transition-state theory on optB88-vdW//r2SCAN+rVV10 (no better than guessing on published processes) predicts that the initial uptake of tris(dimethylamino)silane after the inhibitor (dimethylamino)trimethylsilane (100 Pa; a layer with a one-molecule gap in each cell wherever it stays) on bare Ru(0001) versus amorphous SiO2 with 4.1 OH per nm² (precursor at 10 Pa) (remark: r2SCAN+rVV10 missed its lab check on sticking probabilities; first steps on ideal surfaces, not a film's selectivity; one patch of a glass that a learned potential made; the slab has a lower form; this approach missed its lab check on selectivity; uptake on Ru(0001) may be too high; uptake on SiO2 is rough) has a log10 of the Ru(0001)/SiO₂ uptake rate ratio at 150 °C of 7.9 and a log10 of the Ru(0001)/SiO₂ uptake rate ratio at 250 °C of 7.8.